Simulation summary

At the r²SCAN level, BCoW (Pnma) shows a net magnetization of 0.00 μB per atom. According to r²SCAN, CMgY3 (Pm-3m) has a net magnetization of 0.22 μB per atom. At the r²SCAN level, CsHS (I4/m) shows a net magnetization of 0.00 μB per atom. At the vdW-DF3-opt2 level, ClNPr2 (P6_3/mmc) (remark: 4f moments left out) shows a net magnetization of 0.00 μB per atom. According to HSE, PbAl2O4 (Ama2) has a net magnetization of 0.00 μB per atom. According to r²SCAN, Mo2C (P-31m) has a net magnetization of 0.00 μB per atom. At the HSE level, CsTiO(AsO4) (Pna21) shows a net magnetization of 0.00 μB per atom. According to r²SCAN, ScTi2N (R-3m) (remark: the magnetic order is undecided) has a net magnetization of 0.00 μB per atom.